Calculated properties

1. zinc-blende gallium monophosphide (F-43m), gallium-site hafnium (Hf_{Ga}), charge 0, spin 1/2, about D2 symmetry, nucleus: Ga with 4 P at 2.35 to 2.37 Å, 3.92 Å from the atom with the most spin, mean of 4 alike: DD-PBE0 on HSE06 geometries spin-up minus spin-down electron count in the atom's Voronoi cell 0.022 electrons
2. monoclinic hafnium(IV) oxide (P2_1/c), hafnium-site tin next to hafnium-site niobium (Sn_{Hf}–Nb_{Hf}), charge -2, spin 1/2, about C1 symmetry, nucleus: Hf with 7 O at 2.06 to 2.26 Å, 3.42 Å from the atom with the most spin: HSE06 spin-up minus spin-down electron count in the atom's Voronoi cell 0.004 electrons, d contribution to the site's PAW-sphere spin magnetisation 0.004 electrons
3. cubic yttrium sesquioxide (Ia-3), hydrogen interstitial next to yttrium-site germanium (H_{i}–Ge_{Y}), charge +1, spin 1/2, on the Y site with 6 O at a mean 2.28 Å, about C1 symmetry, nucleus: Y with 6 O at 2.22 to 2.33 Å, 3.71 Å from the atom with the most spin: r²SCAN on HSE06 geometries (remark: this charge is never the stable one) spin-up minus spin-down electron count in the atom's Voronoi cell 0.008 electrons
4. ordered Hf0.5Zr0.5O2 (Pc), hydrogen interstitial next to hafnium-site titanium (H_{i}–Ti_{Hf}), polar orthorhombic phase, Hf and Zr in alternate (001) planes, charge -3, spin 1, about C1 symmetry, nucleus: Ti with 7 O at 2.18 to 2.42 Å, part of the defect and with the most spin: HSE06 spin-up minus spin-down electron count in the atom's Voronoi cell 1.664 electrons, s-orbital spin population in the atom's PAW sphere 0.008 electrons, atomic p spin population ρ_p (PAW sphere) 0.010 electrons, d contribution to the site's PAW-sphere spin magnetisation 1.566 electrons
5. diamond cubic elemental silicon, fluorine interstitial next to a selenium substitutional (F_{i}–Se_{Si}), charge 0, spin 1/2, about Cs symmetry, nucleus: Si with 1 F at 1.62 Å and 3 Si at 2.32 to 2.33 Å, 4.44 Å from the atom with the most spin: r²SCAN on HSE06 geometries (remark: probably depends on the cell's size; sensitive to the k-mesh) spin-up minus spin-down electron count in the atom's Voronoi cell 0.018 electrons
6. hafnium(IV) silicate (I4_1/amd), hafnium-site nickel (Ni_{Hf}), charge -2, spin 1, about C2v symmetry, nucleus: Si with 4 O at 1.61 to 1.63 Å, 2.71 Å from the atom with the most spin: PBEsol on HSE06 geometries spin-up minus spin-down electron count in the atom's Voronoi cell 0.003 electrons
7. rutile titanium(IV) oxide, hydrogen interstitial next to titanium-site aluminum (H_{i}–Al_{Ti}), charge -1, spin 1/2, about C1 symmetry, nucleus: Ti with 6 O at 1.97 to 2.04 Å, with the most spin: r²SCAN on HSE06 geometries spin-up minus spin-down electron count in the atom's Voronoi cell 0.495 electrons
8. C (Fd-3m), N on C's site next to Si on C's site, charge 0, spin 1/2, about Cs symmetry, nucleus: C with 4 C at 1.53 to 1.55 Å, 2.34 Å from the atom with the most spin, mean of 2 alike: r²SCAN on HSE06 geometries spin-up minus spin-down electron count in the atom's Voronoi cell 0.032 electrons
9. hexagonal La2O3 (P-3m1), Mn on La's site, charge +2, spin 1, about C3v symmetry, nucleus: La with 7 O at 2.32 to 2.85 Å, 3.43 Å from the atom with the most spin, mean of 3 alike: HSE06 spin-up minus spin-down electron count in the atom's Voronoi cell 0.003 electrons, s-orbital spin population in the atom's PAW sphere 0.001 electrons, atomic p spin population ρ_p (PAW sphere) 0.002 electrons, d contribution to the site's PAW-sphere spin magnetisation 0.001 electrons
10. 4H-carborundum (P6_3mc), silicon-site vanadium, 4H polytype, charge -1, spin 1, on the quasi-cubic site of Si, about C3v symmetry, nucleus: C with 4 Si at 1.90 to 1.91 Å, 3.06 Å from the atom with the most spin: r²SCAN on HSE06 geometries spin-up minus spin-down electron count in the atom's Voronoi cell -0.002 electrons
11. β-gallium sesquioxide, gallium-site zinc next to gallium-site silicon (Zn_{Ga}–Si_{Ga}), charge +1, spin 1/2, on the Ga site with 4 O at a mean 1.84 Å and the Ga site with 4 O at a mean 1.84 Å, about C1 symmetry, nucleus: Si with 4 O at 1.63 to 1.66 Å, part of the defect, 4.72 Å from the atom with the most spin: HSE06 spin-up minus spin-down electron count in the atom's Voronoi cell 0.000 electrons
12. α-aluminum(III) oxide, aluminum-site gallium next to oxygen-site chlorine (Ga_{Al}–Cl_{O}), charge 0, spin 1/2, about C1 symmetry, nucleus: Cl with 3 Al at 2.13 to 2.23 Å and 1 Ga at 2.43 Å, part of the defect, 2.43 Å from the atom with the most spin: PBEsol on HSE06 geometries (remark: this charge is never the stable one) spin-up minus spin-down electron count in the atom's Voronoi cell 0.047 electrons
13. rutile SnO2 (P42/mnm), N on O's site next to Zn on Sn's site, charge -2, spin 1/2, about C2v symmetry, nucleus: O with 2 Sn at 1.98 to 2.00 Å and 1 Zn at 2.14 Å, 2.95 Å from the atom with the most spin, mean of 4 alike: r²SCAN on HSE06 geometries spin-up minus spin-down electron count in the atom's Voronoi cell 0.007 electrons
14. baddeleyite (zirconium(IV) oxide), zirconium-site tantalum next to oxygen-site chlorine (Ta_{Zr}–Cl_{O}), charge 0, spin 1, on the O site with 3 Zr at a mean 2.09 Å, about C1 symmetry, nucleus: Cl with 1 Ta at 2.36 Å, 2 Zr at 2.44 to 2.61 Å and 3 O at 2.65 to 2.71 Å, part of the defect, 2.36 Å from the atom with the most spin: r²SCAN on HSE06 geometries spin-up minus spin-down electron count in the atom's Voronoi cell 0.056 electrons
15. cubic boron nitride, boron-site manganese (Mn_{B}), charge +2, spin 1, about Td symmetry, nucleus: Mn with 4 N at 1.73 Å, part of the defect and with the most spin: HSE06 spin-up minus spin-down electron count in the atom's Voronoi cell 2.246 electrons, s-orbital spin population in the atom's PAW sphere 0.017 electrons, atomic p spin population ρ_p (PAW sphere) -0.021 electrons, d contribution to the site's PAW-sphere spin magnetisation 2.221 electrons
16. beta-trisilicon tetranitride, silicon-on-nitrogen antisite defect next to silicon-site hafnium (Si_{N}–Hf_{Si}), charge -2, spin 1/2, on the N site with 3 Si at a mean 1.74 Å, about C1 symmetry, nucleus: Si with 3 N at 1.75 to 1.87 Å and 1 Si at 2.46 Å, 2.46 Å from the atom with the most spin: PBEsol on HSE06 geometries spin-up minus spin-down electron count in the atom's Voronoi cell 0.017 electrons
17. cubic gallium monoarsenide, vacancy on the arsenic sublattice next to gallium-site zinc (V_{As}–Zn_{Ga}), charge +1, spin 1/2, about Cs symmetry, nucleus: As with 4 Ga at 2.45 to 2.46 Å, 6.19 Å from the atom with the most spin: HSE06 (remark: this charge is never the stable one) spin-up minus spin-down electron count in the atom's Voronoi cell 0.012 electrons, s-orbital spin population in the atom's PAW sphere 0.001 electrons, atomic p spin population ρ_p (PAW sphere) 0.006 electrons
18. wurtzite gallium mononitride (P6_3mc), gallium-site silicon next to gallium-site iron (Si_{Ga}–Fe_{Ga}), charge +1, spin 5/2, about C1 symmetry, nucleus: Si with 4 N at 1.77 to 1.79 Å, part of the defect, 3.18 Å from the atom with the most spin: PBEsol on HSE06 geometries spin-up minus spin-down electron count in the atom's Voronoi cell 0.015 electrons
19. InGaZnO4 (P2/m), Co on Ga's site, Ga and Zn ordered in rows, charge -1, spin 3/2, about Cs symmetry, nucleus: Ga with 5 O at 1.85 to 2.20 Å, 3.31 Å from the atom with the most spin, mean of 2 alike: HSE06 spin-up minus spin-down electron count in the atom's Voronoi cell 0.003 electrons, s-orbital spin population in the atom's PAW sphere 0.001 electrons, atomic p spin population ρ_p (PAW sphere) 0.001 electrons, d contribution to the site's PAW-sphere spin magnetisation 0.001 electrons
20. wurtzite AlN (P63mc), Y on Al's site next to a vacancy of N, charge +2, spin 1/2, about Cs symmetry, nucleus: N with 4 Al at 1.82 to 1.91 Å, 1.82 Å from the atom with the most spin, mean of 2 alike: r²SCAN on HSE06 geometries spin-up minus spin-down electron count in the atom's Voronoi cell 0.031 electrons
21. α-quartz silicon(IV) oxide (P3_221), silicon-site tin next to silicon-site phosphorus (Sn_{Si}–P_{Si}), charge 0, spin 1/2, about C1 symmetry, nucleus: P with 4 O at 1.49 to 1.55 Å, part of the defect, 3.19 Å from the atom with the most spin: HSE06 spin-up minus spin-down electron count in the atom's Voronoi cell 0.005 electrons, atomic p spin population ρ_p (PAW sphere) 0.001 electrons, d contribution to the site's PAW-sphere spin magnetisation 0.002 electrons